First-principles data

monoclinic Ca6S5 in C2/m, monoclinic by DFT-r2SCAN -> calculated energy band gap 0.49 eV
rhombohedral CdInPSe in R3m, rhombohedral by DFT-HSE06 -> calculated direct gap Eg,dir 1.341 eV, directionally averaged hole effective mass (harmonic mean) 0.206 m0
monoclinic calcium metavanadate (CaV2O6) in C2/m, monoclinic, +1% strain applied along the [001] axis by rev-vdW-DF2 -> volume 14.0 Å^3/atom
B3As2Sb in Imm2 by DFT-HSE06 -> calculated direct gap Eg,dir 2.042 eV
Mg2Be3S2Se3 in R3m by PET-OMAD-S (machine-learned potential) -> E_f -0.99 eV per atom
trigonal Hg2MgSSe2 in P3m1, trigonal by DFT-HSE06 -> volume 27.2 Å^3/atom
monoclinic VNi in P2_1/m, monoclinic, +0.8% strain applied along the [010] axis by HSE12s (remark: without LO-TO splitting) -> top zone-centre optical mode 301 cm^-1
LiY2C3O9F in P-6m2 by TASK -> directionally averaged hole effective mass (harmonic mean) 1.736 m0
cubic PtCu3 in Pm-3m, cubic by PBEsol+SOC -> N(E) within ~0.2 eV of EF 0.501 states/eV per atom, average Fermi velocity 5.225 10⁵ m/s
monoclinic BaP3 in C2/m, monoclinic by r²SCAN50 -> calculated direct gap Eg,dir 3.393 eV
orthorhombic Sr2HfO4 in Pbam, orthorhombic, (001) biaxial strain, ε∥ = +3%, ε⊥ = 0 by DFT-r2SCAN (remark: without LO-TO splitting) -> top zone-centre optical mode 608 cm^-1
Mg4ZnS3Se2 in Cm by DFT-HSE06 -> average nearest-neighbor distance around Zn (CN = 4) 2.410 Å, average nearest-neighbor distance around Mg (CN = 4) 2.501 Å
trigonal ScAlWO6 in P312, trigonal by HSE06+BSE -> electron–hole binding energy of the lowest direct excitonic state 0.580 eV, E_opt (first bright exciton) 3.744 eV, n(589 nm) with excitonic effects 2.358
orthorhombic ordered Sn0.25Si0.75O2 in Pmmm, orthorhombic by DFT-HSE06 -> calculated energy band gap 5.21 eV
cubic SrCa3Pt in Pm-3m, cubic by DFT-PBEsol (remark: without LO-TO splitting) -> top zone-centre optical mode 209 cm^-1
tetragonal TiSi4C5 in I-4, tetragonal, biaxially strained by +2.4% in the (001) plane by DFT-r2SCAN -> wavenumber of the lowest-lying optical phonon at the Brillouin zone centre (negative if imaginary) 296.2 cm^-1, relative permittivity εr (electronic contribution, averaged over directions) 8.899, n∞ (orientational average) 2.983, birefringence Δn (ne − no) -0.043
NbAlCo4 in F-43m by DFT-PBEsol (remark: without LO-TO splitting) -> top zone-centre optical mode 408 cm^-1
SrRh2Sb2 in P3221 by DFT-PBEsol -> wavenumber of the lowest-lying optical phonon at the Brillouin zone centre (negative if imaginary) 41.02 cm^-1
rhombohedral ordered In0.25Ga0.75P0.75As0.25 in R3m, rhombohedral, biaxially strained by -1% in the (0001) plane by CHGNet 0.3.0+D3(BJ) (machine-learned potential) (remark: without LO-TO splitting) -> top zone-centre optical mode 261 cm^-1
orthorhombic Sc6LiCd2Ga3 in Immm, orthorhombic by r²SCAN+rVV10 (remark: doubtful: it includes the strain energy of another functional's geometry) -> E_f -0.48 eV per atom
B2 VRu in Pm-3m by DFT (LDA) (remark: without LO-TO splitting) -> top zone-centre optical mode 81 cm^-1
monoclinic ordered Mg0.25Cd0.75Te0.25S0.5Se0.25 in Pm, monoclinic by DFT-PBEsol -> volume 27.3 Å^3/atom
monoclinic In4Al3P6As in Cm, monoclinic by DFT-PBEsol -> static relative permittivity 12.6
gamma titanium aluminide by DFT-r2SCAN -> bulk modulus B0 122 GPa [experiment: TiAl (γ, P4/mmm): bulk modulus = 110 GPa (298 K)]
cubic rubidium hexafluorotantalate (RbTaF6) in Fm-3m, cubic by r²SCAN0 -> calculated direct gap Eg,dir 9.929 eV
cubic Be3ZnSe4 in P-43m, cubic by HISS (remark: doubtful: it includes the strain energy of another functional's geometry) -> mixing energy relative to ZnSe and BeSe in the F-43m structure 28.70 meV/atom
orthorhombic TiMoN2 in Pnnm, orthorhombic by optB88-vdW -> N(E) within ~0.2 eV of EF 0.396 states/eV per atom
Ga2GeO5 in Cmcm by DFT-PBEsol (remark: without LO-TO splitting) -> top zone-centre optical mode 831 cm^-1
Ruddlesden-Popper Ba2ZrO4, -1% strain applied along the [100] axis by PET-MAD-S 1.6 (machine-learned potential) -> Tr(κL)/3 at 300 K 4.169 W/(m·K), lattice thermal conductivity κ⊥ (normal to c) at 300 K 4.661 W/(m·K), lattice contribution to the c-axis thermal conductivity at 300 K 3.186 W/(m·K), isotopically pure lattice thermal conductivity κ_pure at 300 K, averaged over x, y and z 4.187 W/(m·K)
triclinic Ba2Sr4Ni2SO7 in P-1, triclinic by DFT-PBEsol -> highest phonon frequency at q = 0 for the cell used in the calculation 596.2 cm^-1, largest atomic spin magnetic moment 1.250 Bohr magnetons, mixing energy relative to BaSr2NiO4 and BaSr2NiS4 in the C2/c structure 51.48 meV/atom
monoclinic KTlLi4Nb2S8 in Pm, monoclinic by DFT-HSE06 -> electron band mass 1.66 m0
V2GaC in R3m by DFT-PBEsol -> volume 11.6 Å^3/atom